- glassy InGaZnO₄, O atom (bonded to 1 In and 2 Ga; to 2 In and 2 Ga without the defect; 2.25 Å from the defect) at an O vacancy holding one H (charge +1; as H on metal; the missing O was bonded to 1 In and 2 Ga; nearest metals Ga at 1.9 Å, Ga at 2.1 Å, In at 2.3 Å, Zn at 2.8 Å and Zn at 3.1 Å): r²SCAN (remark: such values missed their lab check; a learned potential made the glass; includes a lasting rearrangement of the glass) ¹⁷O C_Q 5.20 MHz, quadrupolar asymmetry 0.26